{"compound": "β-Al0.5In0.25Ga1.25O3/β-Al1.5In0.25Ga0.25O3 interface grown on β-Al0.75Ga1.25O3(010)", "method": "a dielectric-dependent hybrid + spin-orbit coupling", "barrier height for electrons going from β-Al0.5In0.25Ga1.25O3 to β-Al1.5In0.25Ga0.25O3 [eV]": 0.785, "calculated bandgap of β-Al0.5In0.25Ga1.25O3 [eV]": 5.24, "calculated bandgap of β-Al1.5In0.25Ga0.25O3 [eV]": 6.35}
{"compound": "Hg0.6875Cd0.3125Te/cadmium telluride interface grown on CdTe(110)", "method": "HSE06 + spin-orbit coupling", "barrier height for electrons going from Hg0.6875Cd0.3125Te to CdTe [eV]": 0.825, "barrier height for holes going from Hg0.6875Cd0.3125Te to CdTe [eV]": 0.335, "calculated bandgap of Hg0.6875Cd0.3125Te [eV]": 0.107, "calculated bandgap of CdTe [eV]": 1.27}
{"compound": "In0.375Ga0.625As/Al0.1875Ga0.8125As0.625P0.375 on In0.125Ga0.875As(001)", "method": "HSE06 + spin-orbit coupling", "barrier height for electrons going from In0.375Ga0.625As to Al0.1875Ga0.8125As0.625P0.375 [eV]": 0.614, "barrier height for holes going from In0.375Ga0.625As to Al0.1875Ga0.8125As0.625P0.375 [eV]": 0.268, "calculated bandgap of In0.375Ga0.625As [eV]": 0.792, "calculated bandgap of Al0.1875Ga0.8125As0.625P0.375 [eV]": 1.67}
{"compound": "indium arsenide/Al0.3125Ga0.6875As0.5625Sb0.4375 interface grown on InP(001)", "method": "HSE06 + spin-orbit coupling", "barrier height for electrons going from InAs to Al0.3125Ga0.6875As0.5625Sb0.4375 [eV]": 0.869, "barrier height for holes going from InAs to Al0.3125Ga0.6875As0.5625Sb0.4375 [eV]": -0.0574, "calculated bandgap of InAs [eV]": 0.319, "calculated bandgap of Al0.3125Ga0.6875As0.5625Sb0.4375 [eV]": 1.13}
{"compound": "In0.625Ga0.375As/In0.0625Al0.9375As on InP(001)", "method": "HSE06 + spin-orbit coupling", "barrier height for electrons going from In0.625Ga0.375As to In0.0625Al0.9375As [eV]": 0.745, "barrier height for holes going from In0.625Ga0.375As to In0.0625Al0.9375As [eV]": 0.379, "calculated bandgap of In0.625Ga0.375As [eV]": 0.536, "calculated bandgap of In0.0625Al0.9375As [eV]": 1.66}
{"compound": "GaAs0.4375Sb0.5625/GaAs0.75Sb0.25 interface grown on InP(001)", "method": "HSE06 + spin-orbit coupling", "barrier height for electrons going from GaAs0.4375Sb0.5625 to GaAs0.75Sb0.25 [eV]": -0.224, "barrier height for holes going from GaAs0.4375Sb0.5625 to GaAs0.75Sb0.25 [eV]": 0.132, "calculated bandgap of GaAs0.4375Sb0.5625 [eV]": 0.693, "calculated bandgap of GaAs0.75Sb0.25 [eV]": 0.600}
{"compound": "strontium titanate/sodium antimonate interface grown on CaTiO3(001)", "method": "a dielectric-dependent hybrid + spin-orbit coupling", "remark": "this method failed a lab check: barrier for electrons", "barrier height for electrons going from SrTiO3 to NaSbO3 [eV]": -0.921}
{"compound": "indium arsenide/In0.5Al0.5As0.75Sb0.25 interface grown on InAs0.625P0.375(001)", "method": "HSE06 + spin-orbit coupling", "barrier height for electrons going from InAs to In0.5Al0.5As0.75Sb0.25 [eV]": 0.709, "barrier height for holes going from InAs to In0.5Al0.5As0.75Sb0.25 [eV]": 0.0400, "calculated bandgap of InAs [eV]": 0.312, "calculated bandgap of In0.5Al0.5As0.75Sb0.25 [eV]": 1.06}